Calculated properties

formula	space group	case	method	result	lab value
CoAl7	Pmmm	+1% biaxial strain in the (001) plane	DFT (LDA)	cell volume per atom 14 Å3/atom	-
zinc-blende aluminum phosphide	#216	(001) in-plane biaxial strain of -0.8%	GFN1-xTB (tight binding)	cell volume per atom 21 Å3/atom	-
O3 Pb1 Ru1	#74	-	DFT-PBEsol	density of states N(E) averaged over approximately EF ± 0.4 eV 0.675 states/eV per atom; spin polarization near EF -14.48 %; largest on-site spin moment 0.527 μB	-
La2 Mg1 Pb1	#194	-	MACE-MPA-0 (machine-learned potential)	cell volume per atom 32 Å3/atom	-
As1 Ga2 P1	#156	-	r²SCAN+D3(BJ)	cell volume per atom 21 Å3/atom	-
Ag1 Al1 Cd2 O4	#10	-	DFT-PBEsol	average of the 2 shortest interatomic distances from the Al site 1.910 Å	-
tungsten trioxide	#63	-1% strain applied along the [100] axis	HSE06@PBE	calculated bandgap energy 3.1 eV	unstrained WO3 (P21/c): band gap = 2.8 eV (approximate)
Fe1 Ni2 Si8 Sm4	#25	-	DFT-PBE	cell volume per atom 18 Å3/atom	-